First-principles data

1. alpha-cristobalite SiO₂ (101) surface, single silanol coverage 4.9 /nm², reaction O-H* + VOCl3 → O-VOCl2* + HCl (first ligand exchange), 1.63 nm² cell: rev-vdW-DF2//r²SCAN+rVV10 (remark: r2SCAN+rVV10 missed its lab check on barriers) transition-state energy relative to the adsorbed state 0.52 eV, E_TS − E(separated reactants) 0.15 eV, backward barrier from the adsorbed products 0.57 eV, overall energy barrier including desorption (largest rise from any state to a later one) 0.52 eV
2. Cl/Si(001)-(2×1) with ε∥ = +3.0%, reaction GeH4(g) + Cl* → H* + GeH3Cl(g) (exchange with a surface group; the two bonds swap partners) at a surface Si atom, 2.51 nm² cell: RPBE//r²SCAN+rVV10 (remark: not checked against measurements) transition-state energy relative to the adsorbed state 1.98 eV, E_TS − E(separated reactants) 2.09 eV, backward barrier from the adsorbed products 1.26 eV, overall energy barrier including desorption (largest rise from any state to a later one) 2.09 eV